We ran G₀W₀@r2SCAN on cubic Tl$_2$Mg$_2$(SO$_4$)$_3$ (space group P2$_1$3, cubic) (start: r²SCAN) and found that its minimum direct G0W0 band gap (r2SCAN starting point) is 8.04 eV and its E$_g$,dir − E$_g$ (G0W0 on r2SCAN) is 0.07 eV.
When the (22-3) surface of Nd3MoCr2B12 (space group C2/m) is calculated with r²SCAN, the work function φ is 3.66 eV.
When Li2TaSbO6 (space group R-3) is calculated with r²SCAN, the ρ is 6.55 g cm⁻³ and the atomization energy per atom is 5.45 eV per atom.
When LaSmTa2O8 (space group P2) is calculated with r²SCAN (remark: with a line 92% as strong at 225 cm⁻¹), the phonon frequency ω of the strongest Raman-active mode with 120 < ω < 400 cm⁻¹ is 264 cm^-1.
We ran r²SCAN on the (0001) surface of rhombohedral Sc$_4$Zr$_3$O$_{12}$ (space group R3, rhombohedral) and found that its surface energy γ is 1.04 J/m^2.
When orthorhombic CdSbAs (space group I2$_1$2$_1$2$_1$, orthorhombic) (temperature: 600, bands: hse06, carriers: holes, doping: 19) is calculated with phonons at Γ and the response to a field (r2SCAN+rVV10), the static dielectric constant used in AMSET is 22.5 and the effective polar optical phonon energy ħω_po is 11 meV.
We ran an independent-particle absorption spectrum (r2SCAN, shifted to HSE06's gap) on orthorhombic Mo$_2$O$_5$Cl$_2$ (space group Cmc2$_1$, orthorhombic) and found that its theoretical blueshift of the optical absorption onset from the electronic band gap is 0.20 eV, its double refraction for 589 nm light is 0.420 and its refractive index at 589 nm is 2.33.
When monoclinic ZrTe$_3$ (space group P2$_1$/m, monoclinic) is calculated with r2SCAN+D4, the net magnetization is 0.00 Bohr magnetons per atom.
We ran DD-r2SCANH with spin-orbit coupling on tetragonal Tl$_5$VO$_5$ (space group I$\bar{4}$, tetragonal) and found that its theoretical VBM–CBM gap is 2.58 eV.
When orthorhombic Ca$_2$SnTeO$_7$ (space group Imma, orthorhombic) is calculated with HSE, the net magnetization is 0.00 Bohr magnetons per atom.
When orthorhombic AcCd$_2$ (space group Imma, orthorhombic) is calculated with r²SCAN, the net magnetization is 0.00 Bohr magnetons per atom.
We ran r2SCAN+U on Cu2Si2O5 (space group I4/mmm) and found that its formation energy from the elements is -2.17 eV per atom.
When tetragonal Pr$_2$RuZn$_4$ (space group P4/nmm, tetragonal) is calculated with r²SCAN, the ratio of the second-largest to the largest principal plasma energy is 0.97, the flat-surface absorptance averaged over the solar spectrum is 44 %, the visible light transmission (VLT) at 10 nm film thickness is 17 %, the localized surface plasmon resonance quality factor −ε$_1$/ε$_2$ at 633 nm is 0.00, the R(633 nm) is 58 % and the reflectance contrast between polarisations at 633 nm is 1 points.
We ran Boltzmann equation in PET-MAD, on a structure that the potential relaxed and DFT didn't on cubic MgIn$_2$O$_4$ (space group Fd$\bar{3}$m, cubic) (temperature: 300) and found that its coherence (tunnelling) conductivity normalised to total κ$_L$ at 300 K (BTE, MLIP force constants) is 2.33 %, its four-phonon scattering rate normalized to the total rate for heat-carrying phonons at 300 K (BTE with MLP force constants) is 3.6 %, its MFP below which phonons contribute 50% of κ$_{lat}$ at 300 K (ML potential, BTE) is 189.4 nm, its MLIP lattice thermal conductivity in the a direction at 300 K from the phonon BTE is 24.57 W/(m K), its κ$_L$ along b at 300 K (BTE, MLIP) is 24.57 W/(m K) and its phonon thermal conductivity along the c axis at 300 K from the BTE with an ML potential is 24.57 W/(m K).
We ran r²SCAN on CsBa7Ta4Nb4O24 (space group P4mm) and found that its energy width ΔE of the transparent range above the lowest plasmon resonance is 2.69 eV, its spectral width of the hyperbolic region is 0.00 eV, its C* (CIE L*C*h) is 70, its L* value is 44, its a* is 64 and its b* value is 30.
We ran r2SCAN+rVV10 on the (100) surface of pyrite-type CdSe2 (space group Pa-3) and found that its surface energy γ is 0.41 J/m^2.
When cubic TaRu$_3$B (space group Pm$\bar{3}$m, cubic) is calculated with r²SCAN, the net magnetization is 0.00 Bohr magnetons per atom.
When tetragonal Cs$_8$Ta$_6$O$_{19}$ (space group I4/m, tetragonal) (temperature: 300) is calculated with r²SCAN, the lattice thermal conductivity along the most conductive direction at 300 K (BTE, r2SCAN) is 0.54 W/(m K), the isotopically pure average lattice thermal conductivity at 300 K (r2SCAN, BTE) is 0.51 W/(m K), the 4ph scattering rate Γ$_{4ph}$ normalised by the total rate for heat-carrying modes at 300 K (BTE with r2SCAN force constants) is 13.0 %, the Λ$_{50}$ at 300 K (phonon BTE, r2SCAN) is 8.1 nm, the κ$_{ph}$,a (300 K, r2SCAN BTE) is 0.50 W/(m K) and the lattice thermal conductivity along the b axis at 300 K (BTE, r2SCAN) is 0.50 W/(m K).
When rhombohedral LiIn$_4$AlSe$_3$S$_5$ (space group R3m, rhombohedral) is calculated with r2SCAN+rVV10, the formation energy from the elements is -0.87 eV per atom.
When rhombohedral CaLuHf$_2$N$_4$ (space group R$\bar{3}$m, rhombohedral) is calculated with r²SCAN, the net magnetization is 0.00 Bohr magnetons per atom.
When the (221) surface of L12 Pd3Sn (space group Pm-3m) is calculated with r²SCAN, the surface energy γ is 1.42 J/m^2.
We ran strained cells' stresses (r2SCAN+rVV10) on hexagonal ordered W$_{0.75}$Mo$_{0.25}$Te$_2$ (space group P6$_3$/mmc, hexagonal) (temperature: 900, bands: hse06, carriers: electrons, doping: 19) and found that its longitudinal modulus M passed to AMSET is 82 GPa.
When orthorhombic ordered Cd$_{0.5}$Zn$_{0.5}$Sb (space group P2$_1$2$_1$2$_1$, orthorhombic) (temperature: 300, bands: hse06, carriers: electrons, doping: 19) is calculated with perturbation theory (r2SCAN), the high-frequency dielectric constant ε$_∞$ used in the AMSET calculation is 22.1.
When orthorhombic Zr$_2$NbAl (space group Cmcm, orthorhombic) is calculated with r2SCAN, Reuss's bound at 300 K, the bulk modulus (Reuss bound) at 300 K calculated with r²SCAN is 114.2 GPa.